cesium rubidium vanadium oxide (CsRb₂VO₄) (space group I4̄2m), at a pressure of 2.5 GPa
functional: hybrid DFT (HSE06)
calculated energy gap: 5.37 eV

Rb2CaThO4 (space group P2/m)
functional: MACE-MPA-0 (machine-learned potential)
cell volume per atom: 19.0 A^3/atom